| crystal | space group | system | method | remark | ⁹¹Zr anisotropic hyperfine coupling constant b (A∥ = a + 2b) [MHz] |
|---|---|---|---|---|---|
| monoclinic ZrO2 | P21/c | complex of substitutional Y on the Zr site and substitutional Si on the Zr site (YZr–SiZr), charge 0, spin 1/2, about C1 symmetry, nucleus: Zr with 7 O at 2.05 to 2.22 Å, 2.19 Å from the atom with the most spin | HSE06 | a lower, rearranged state exists; the isotropic part lacks core polarization | -0.89 |
| HfZrO4 | Pc | complex of substitutional Ti on the Hf site and substitutional Al on the Hf site (TiHf–AlHf), polar orthorhombic phase, Hf and Zr in alternate (001) planes, charge 0, spin 1/2, about C1 symmetry, nucleus: Zr with 7 O at 2.05 to 2.34 Å, 3.57 Å from the atom with the most spin | DD-PBE0 on HSE06 geometries | a lower, rearranged state exists; the isotropic part lacks core polarization | -0.40 |